Computed values

## CoNi (Fd-3m)
r²SCAN results
elastic shear modulus: 84 GPa
Young's modulus: 223 GPa
measured: CoNi (fcc, Fm-3m): shear modulus 69.6 GPa, Young's modulus 183.4 GPa (tensile test)

## Eu2HoTaO6 (P21/c)
r²SCAN results
elastic shear modulus: 77 GPa
Young's modulus: 199 GPa